Simulation summary

NiBeP (space group #216); r2SCAN; net moment 0.0 μB/atom
AlSi2C4P (space group #121); r2SCAN; net moment 0.0 μB/atom
Sc2TiB4N (space group #166); PBEsol; net moment 0.0 μB/atom
TaSe2 (space group #166); optB86b-vdW; net moment 0.0 μB/atom